NiSi3P4 [I-42m], (102) surface, ending in NiSi3P4 over NiSi3P4, from the bulk band edges; r2SCAN meta-GGA; electron affinity 4.71 eV
arsenic(III) selenide (As₂Se₃) [P3̄m1], (0001) slab, top layer Se, then As, from the bulk band edges; HSE06 hybrid DFT; electron affinity 4.52 eV
AgAlTeSe [Cc], (110) surface, ending in Ag over Te and Ag, from the bulk band edges; r2SCAN+rVV10; electron affinity 3.73 eV
Ba₂Zr₇O₁₆(0001) surface [R3̄], top layer 3 O, then 3 Zr, from the bulk band edges; HSE06 hybrid DFT; electron affinity 1.95 eV
double perovskite Ca₂FeMoO₆(001) surface, top layer Ca₂O₂, then 2 O, from the bulk band edges; r2SCAN+U; electron affinity 2.12 eV
Cd₅TeSe₄(101̄0) surface [P3m1], top layer Cd₅Te₂Se₃, then Cd₅Se₅, from the bulk band edges; HSE06 hybrid DFT; electron affinity 4.80 eV
(pentafluorophenyl)silver(I) (AgC₆F₅) [Cmcm], (310) slab, top layer F (out of C₂F₂), then F (out of C₂F₂), C, CF (out of C₂F), F, C (out of C₂F), F, C₂F (out of C₂F₂), C, 2 Ag, C, C₂F (out of C₂F₂) and C, from the bulk band edges; r2SCAN+rVV10; electron affinity 3.46 eV
silicon ditelluride (SiTe₂) [Ibam], (100) slab, top layer Te, then Si, from the bulk band edges; r2SCAN+rVV10; electron affinity 4.79 eV
2H-copper(I) chromite(101̄0) surface, top layer CuO₂, then 2 Cr, from the bulk band edges; r2SCAN+U; electron affinity 3.07 eV
silicon diphosphate (SiP₂O₇) [P6₃/m], (0001) slab, top layer a half layer of Si, then 3 O, from the bulk band edges; r2SCAN meta-GGA; electron affinity 3.13 eV
Ti2Pt2GaBi [I-42d], (112) surface, ending in half a plane of Ti over Ti and Pt, from the bulk band edges; HSE06 hybrid DFT; electron affinity 2.59 eV
Na₃AlS₃(100) surface [P2₁/c], top layer S, then Na, from the bulk band edges; r2SCAN meta-GGA; electron affinity 1.60 eV